Simulation summary

r2SCAN gives a neutral Ti vacancy defect (Vac_Ti) in ZrTiAl2Sb2 in F222 (36-atom cell) a near-Fermi-level density of states (DOS, window half-width ≈ 0.4 eV) of 0.492 states/eV per atom.
vdW-DF-cx predicts that W incorporated on the Nb sublattice (W_Nb) in Ti2TaNbRu4 in R-3m (1 in 4) has a near-Fermi-level density of states (DOS, window half-width ≈ 0.4 eV) of 1.148 states/eV per atom.